Calculated properties

otherwise H-covered Si(001)-2×1, reaction GeH3C4H9(g) → GeH2C4H9* + H* (dissociative adsorption) at the two atoms of one dimer (bare Si and bare Si), 2.36 nm² cell
functional: transition-state theory on HSE06-D3(BJ)//r²SCAN+rVV10
remark: r2SCAN+rVV10 missed its lab check on barriers
log10 surface reaction rate constant (s⁻¹, from the adsorbed state, 400 °C): 10.6
log10 surface reaction rate constant (s⁻¹, from the adsorbed state, 600 °C): 11.0
log10 surface reaction rate constant (s⁻¹, from the adsorbed state, 800 °C): 11.2
log10 surface reaction rate constant (s⁻¹, from the adsorbed state, 1000 °C): 11.4